Simulation summary

Task: estimate the r²SCAN+rVV10 result for the etch step (*Si)3Si• + XeF2(g) → (*Si)3SiF + XeF(g) (the dangling bond taking F from XeF2) on Si(111) whose top-layer Si atoms each carry one F (surface area of 1.15 nm² per cell).
Answer: length of the Si–F bond formed in the reaction, in the product geometry 1.60 angstrom

Task: estimate the r²SCAN+rVV10 result for the etch step (*O)2Si(OH)2 + HF(g) → (*O)2SiF(OH) + H2O(g) (HF replacing OH) on amorphous SiO2 with an OH coverage of 4.1 nm⁻² (Si site with initial Si–O bond lengths of 1.60, 1.63, 1.64 and 1.64 Å, cell area 1.45 nm²) (remark: one patch of a glass that a learned potential made; one site of one small amorphous model; the surface is metastable, as it has a lower form).
Answer: length of the Si–F bond formed in the reaction, in the product geometry 1.58 angstrom